DFT results

PBEsol predicts that the band of the Si-O stretch of OH bonded to Si (mixed with the motion of the slab's own bonds; the lower in wavenumber of 2 such; one mode per cell) at the reacting site before the step Al-O-H* + Hf(NMe2)4 → Al-O-Hf(NMe2)3* + HNMe2 (earlier: AlMe3 monomer binds at O-H and loses Me as CH4, then H2O replaces the grafted group's Me with OH, releasing CH4 (twice)) on α-cristobalite SiO2(101) with 4.9 single silanols per nm² (1.6 nm² cell) (remark: such values missed their lab check in r2SCAN+rVV10) has a harmonic frequency ω of 891 cm^-1.